Q: What does r2SCAN+rVV10 give for wurtzite ZnO alloyed with Na and B at 16.7% and 16.7% of the cation sites, respectively (0 GPa, Zn₃₂Na₈B₈O₄₈ quasirandom supercell, single configuration)?
A: The mean Bader charge on Zn atoms is 1.29 e, the mean Bader charge on Na atoms is 0.86 e, the mean Bader charge on B atoms is 2.42 e and the mean Bader charge on O atoms is -1.41 e.